Calculated properties

Hf3VZn8 (#8)
functional: BEEF-vdW
electronic DOS in a window of about ±0.4 eV centered on the Fermi energy: 0.660 states/eV per atom
spin polarization P close to the Fermi level: -18.26 %
highest spin magnetic moment among all atomic sites: 2.032 μ_B

V3N2 (#167), neutral nitrogen vacancy defect (Va_N), 40-atom cell
functional: DFT-PBEsol
electronic DOS in a window of about ±0.4 eV centered on the Fermi energy: 0.677 states/eV per atom

HfNb2TiO8 (#6), oxygen-site fluorine (F_O) (site 1 of 8), 1 in 16
functional: DFT-r2SCAN
electronic DOS in a window of about ±0.4 eV centered on the Fermi energy: 0.298 states/eV per atom

Sr2Ag4SnGe3 (#21), silver-site lead (Pb_Ag) (site 1 of 3), 1 in 12
functional: DFT-PBEsol
electronic DOS in a window of about ±0.4 eV centered on the Fermi energy: 0.359 states/eV per atom